With r2SCAN, we obtain for LaSc (P4/mmm) a reflectance dip wavelength of 480 nm and a reflectance R(λ_dip) of 53 %.